A Zn atom (bonded to 4 O; 3.98 Å from the defect) at an O vacancy holding one H (charge +1; as H on metal; the missing O was bonded to 1 In, 1 Ga and 2 Zn; nearest metals Ga at 2.0 Å, Zn at 2.2 Å, Zn at 2.4 Å, In at 3.0 Å and Ga at 3.1 Å) in a-InGaZnO4 was studied in DFT-r2SCAN (remark: such values missed their lab check; a learned potential made the glass), where its zinc-67 quadrupolar coupling C_Q equals 16.3 MHz and its EFG tensor asymmetry equals 0.38.
The reaction O-[C6H15Si]* + MoO2Cl2 → O-MoOCl2(O[C6H15Si])* at a full inhibitor layer of butyl(dimethylamino)dimethylsilane (bound by SiMe2(nBu)(NMe2) + H* → SiC6H15* + C2H7N; 2.1 per nm²), less one molecule per cell, on amorphous SiO2 with 4.1 OH per nm² (1.45 nm² cell, gas at 10 Pa) was studied in transition-state theory on HSE06-D3(BJ)//r2SCAN+rVV10 (remark: not checked against measurements; an unconfirmed saddle; one patch of a glass that a learned potential made; the slab has a lower form; with estimated vibrations), where its log10[k(400 °C)/s⁻¹] for the adsorbed precursor state reacting equals 0.5.